(0001) slab in vacuum with 7 cation layers cleaved from bulk wurtzite AlN (space group P6_3mc), 2×2 cell, with 3 × (OH⁻ added on the positive face and H⁺ added on the negative face), doped with 1 In for Al per 33 Å² cell, dopants in the outermost cation layer at the polarization's positive face; PBEsol on r2SCAN+rVV10 geometries (remark: not checked against measurements; sensitive to the arrangement of H); vacuum-level step change ΔΔE_vac (doped minus undoped, positive minus negative side of the polarisation): 0.04 eV
fluorinated wurtzite ZnO(10-10) with 11.9 F per nm², N atom (bonded to 2 C, and to Zn of the surface) of intact adsorbed pyridine, coverage 0.75 per nm²; PBEsol ΔSCF on r2SCAN+rVV10 geometries (remark: not checked against measurements; the surface is metastable, as it has a lower form; a bond of the surface opens); N 1s binding energy shift referenced to N bonded to 2 C in gaseous C5H5N: 1.82 eV
titanium(III) nitride [Fm-3m, #225], ordered alloy with Mn on 1 of 8 Ti sites, neutral Ti7MnN8 cell of symmetry Fm-3m, in tension along [100], other stresses relaxed; DFT (PBEsol) (remark: not checked against measurements; earlier instabilities weren't tested; the pure host has one before its peak); ideal tensile strength (first maximum of the true stress): 30.2 GPa; nominal tensile strain at the stress maximum: 16.2 %; change in ideal tensile strength relative to the pure host: -15.1 %
formation of RhH(Me-amd)(GeH3)(CO) from Rh(Me-amd)(CO) and GeH4 by gas-phase oxidative addition, Me-amd: N,N'-dimethylacetamidinate; ωB97X-D3(BJ); q_Hirshfeld(Rh) in the first reactant: 0.21 e; R_Ge–H (reacting bond in reactant 2): 1.53 Å; Mayer bond order of the reacting Ge-H bond in the second reactant: 0.96; Hirshfeld atomic charge q(Ge) in the second reactant: 0.24 e
tetragonal (P42/nmc) ZrO2 with Ba on 6.25% of the cation sites and Ta on 12.5% of the cation sites, stress-free, one quasi-random Zr26Ta4Ba2O64 cell; DFT (PBEsol) (remark: not checked against measurements; the tetragonal cell is distorted, and is tetragonal only on average); shortest pseudocubic lattice parameter: 5.141 Å; intermediate axis length of the pseudocubic unit cell: 5.172 Å; maximum pseudocubic lattice parameter: 5.176 Å
orthorhombic molybdenum cobalt boride MoCo2B4 [Immm, #71], (010) top surface, current along [100], single crystal with fully diffuse surfaces; r2SCAN + a Boltzmann size-effect model (remark: not checked against measurements; its bulk resistivity comes from a calculation that missed its lab check); 295 K resistivity of a square nanowire, 5 nm × 5 nm cross-section: 37.9 μΩ-cm; 295 K resistivity of a square nanowire, 10 nm × 10 nm cross-section: 24.3 μΩ-cm; 295 K resistivity of a square nanowire, 20 nm × 20 nm cross-section: 17.2 μΩ-cm
the transition state of the gas-phase protolysis MoOCl2I2 + HI → MoOClI3 + HCl, singlet path; ωB97X-D3(BJ); length of the forming H–Cl bond: 1.87 Å; Mayer bond order between the bond-forming H and Cl atoms: 0.20
SiH4 on the Si-terminated IrSi(011) surface (axes b < a < c) with a precoverage of 7.6 Si per nm², 1.57 nm² cell; rev-vdW-DF2; total net Bader charge summed over the adsorbate atoms: -0.03 e; ΔWF on adsorption: -0.04 eV; upper end of the adsorbate's harmonic vibrational spectrum: 2175 1/cm